DFT results

Formula & System & Functional & Product-state bond length of the newly formed Si–P bond [Å] & Product-state bond length of the newly formed Cl–Ge bond [Å] \\
\hline
otherwise hydrogen-terminated Ge(001) 2x1 surface & reaction SiH2Cl2(g) → SiH2Cl* + Cl* (dissociative adsorption; SiH2Cl goes to the P atom and Cl to the Ge atom) at the two atoms of one dimer (bare Ge and bare P), 2.56 nm² surface cell & r2SCAN+rVV10 & 2.26 & 2.47 \\